Simulation summary

ZnSrBa2, (110) film, thickness: approx. 8 Å | optB88-vdW | E_vac − E_F: 1.01 eV